{"compound": "amorphous phase of InGaZnO4 (3 K/ps quench)", "system": "O atom (neighbours In at 2.06 Å (which has 5 O), In at 2.12 Å (5 O), In at 2.20 Å (6 O); 2.49 Å from the defect) at interstitial H (charge -1; as H on metal; nearest metals Zn at 1.7 Å, In at 1.8 Å, In at 2.8 Å, Ga at 3.3 Å and Zn at 3.5 Å)", "method": "DFT (r2SCAN)", "remark": "such values missed their lab check; a learned potential made the glass; usually not the lowest form at this charge", "NQCC C_Q for ¹⁷O [MHz]": 5.96, "asymmetry parameter η of the electric field gradient tensor": 0.26}